Simulation summary

Task: estimate the r2SCAN+rVV10 result for hydroxylated α-Al2O3(1-102), with 4.1 terminal OH and 4.1 bridging OH per nm², after replacing 8.2 OH per nm² by Br (periodic surface cell, 1.22 nm² in area) (remark: a rebuilt layer, which a real surface needn't reach; from a provisional projection; the starting surface has a lower form).
Answer: mean Br-Al ICOHP (added Br bonded to 2 Al) -4.08 eV and mean Br-Al bond order ICOBI (added Br bonded to 2 Al) 0.52